Al2O9Sr3Ta (No. 164)
functional: r2SCAN+SOC
average DOS within approximately ±0.4 eV of the Fermi level: 0.344 states/eV per atom

HgTe6Zn5 (No. 157)
functional: Stillinger-Weber (force field)
transverse elastic wave velocity in the polycrystal: 1.772 km/s
θ_D from the mean sound velocity: 192.2 K

CdTe4Zn3 (No. 1), neutral Zn vacancy (V_{Zn}) (site 1 of 3), 32-atom cell, from the pure elements
functional: SCAN+rVV10
remark: doubtful: it includes the strain energy of another functional's geometry
energy of formation: 2.54 eV

(101)-oriented Cu4Ga4Sr surface (No. 87), 7.9 Å film
functional: HISS
work function: 4.42 eV

(010)-oriented Ag2Al4Cu3Ti surface (No. 8), 8.3 Å film
functional: PET-OMat-S (machine-learned potential)
surface energy σ: 1.04 J m⁻²

Ti4CoZn3 (P4/mmm), (110) surface, 6.4 Å film
functional: HSEsol
remark: doubtful
work function: 4.09 eV

(100)-oriented AlLa2Ru2 surface (No. 71), 6.0 Å film
functional: r2SCAN+SOC
remark: doubtful: it includes the strain energy of another functional's geometry
surface energy σ: 1.18 J m⁻²

PdAuSn4 (P4/mmm), Sb substituting for Sn, 1 in 16
functional: DFT (PBEsol)
substitution energy: 0.30 eV

GaRh7 (No. 225), Ga-site Si (Si_{Ga}), 1 in 4
functional: SOGGA11
average DOS within approximately ±0.4 eV of the Fermi level: 1.092 states/eV per atom

AuBaGa2 (No. 63)
functional: DFT (PBEsol)
θ_D from the mean sound velocity: 189.1 K

2H β-CCuNS, Cu-site Pb (Pb_{Cu}), 1 in 8
functional: DD-RSH-CAM
calculated HOMO-LUMO energy gap ΔE_HL: 1.823 eV
net spin magnetisation per cell: 1 μ_B
largest on-site spin moment: 0.180 μ_B

(100)-oriented Al4GaN5 surface (No. 82), 3.5 Å film
functional: r2SCAN meta-GGA
calculated energy gap: 0.92 eV

(010)-oriented MgSe4TeZn4 surface (No. 44), 8.2 Å film
functional: SG4
electron affinity (EA): 3.66 eV

Ba3SrTa2O9 (P-3m1), Zn substituting for Ta, 1 in 4
functional: r2SCAN meta-GGA
net spin magnetisation per cell: 3 μ_B
largest on-site spin moment: 0.624 μ_B

Ag4AlGa3Se8 (No. 1)
functional: DFT-LDA
remark: doubtful: it includes the strain energy of another functional's geometry
formation energy per atom: -0.42 eV per atom

Pd7SnP2Te2 (I4/mmm), Sb substituting for Te, 1 in 4
functional: r2SCAN meta-GGA
remark: doubtful: the average over energy may be far from the value at the Fermi level itself, and can even change the other way
average DOS within approximately ±0.4 eV of the Fermi level: 0.378 states/eV per atom